[rev-vdW-DF2] PdHCl6 [C2/m]: formation energy = -0.4 eV/atom
[DFT-r2SCAN] beta-germanium nitride [P63/m] (remark: doubtful: two programs disagree under PBEsol): hole mass (harmonic mean over directions) = 5.699 m_e
[PET-MAD-S 1.6 (machine-learned potential)] LaY5Bi6 [C2/m], uniaxial [100] strain of -1.6%: volume = 32 Å³/atom
[DFT-r2SCAN] CuRhNi2Al2 [Amm2]: density = 7.656 g/cm³, mean distance to the nearest neighbour = 2.493 Å, lattice constant a = 3.661 Å, lattice constant b = 3.738 Å, lattice constant c = 10.71 Å, mean distance from the Rh site to its 12 nearest neighbours = 2.570 Å
[Stillinger-Weber (force field)] Cd5Hg3S8 [P3m1], biaxially strained by -0.8% in the (11-20) plane: volume = 25 Å³/atom
[DFT (LDA)] CoPdSi4 [R-3m]: volume = 14 Å³/atom
[DFT-PBEsol] SmTi2AlN [P4/mmm], at a pressure of 3 GPa: density of states within about 0.2 eV of the Fermi level = 1.807 states/eV per atom, spin polarisation near the Fermi level = 58.25 %, largest spin moment on one atom = 5.257 μB
[rSCAN] SrMg2Au2Al2 [R-3m]: density of states within about 0.2 eV of the Fermi level = 0.504 states/eV per atom